Simulation summary

* Sc₇SiS₅ (Cmcm, orthorhombic): r²SCAN density 3.48 g/cm3, formation energy ΔEcp relative to the most competing phases 15 meV/atom, atomization energy per atom 5.45 eV/atom, total DOS at the Fermi energy 0.63 per eV per atom
* Y₂NiGaSn₅ (Amm2, orthorhombic): r²SCAN density 6.97 g/cm3, formation energy ΔEcp relative to the most competing phases 44 meV/atom, atomization energy per atom 4.04 eV/atom, total DOS at the Fermi energy 0.35 per eV per atom
* ScMg₂In₃ (Cmmm, orthorhombic): r²SCAN density 5.49 g/cm3, formation energy ΔEcp relative to the most competing phases 13 meV/atom, atomization energy per atom 2.77 eV/atom, total DOS at the Fermi energy 0.41 per eV per atom
* Mg4VO5 (R-3m): r2SCAN+rVV10 density 4.06 g/cm3, formation energy ΔEcp relative to the most competing phases 7 meV/atom, atomization energy per atom 5.52 eV/atom
* Li4ZnSi (P-3m1): r²SCAN density 2.34 g/cm3, formation energy ΔEcp relative to the most competing phases 4 meV/atom, atomization energy per atom 2.33 eV/atom, total DOS at the Fermi energy 0.14 per eV per atom
* CuAu-ordered GaAlAs2 (P-4m2): r2SCAN+rVV10 density 4.53 g/cm3, formation energy ΔEcp relative to the most competing phases 4 meV/atom, atomization energy per atom 3.74 eV/atom
* ZrTa₃B₄ (Pmm2, orthorhombic): r²SCAN density 11.96 g/cm3, formation energy ΔEcp relative to the most competing phases 25 meV/atom, atomization energy per atom 7.63 eV/atom, total DOS at the Fermi energy 0.22 per eV per atom
* Ba₂Ru₇O₁₈ (P-1, triclinic): r²SCAN density 6.46 g/cm3, formation energy ΔEcp relative to the most competing phases -4 meV/atom, atomization energy per atom 5.19 eV/atom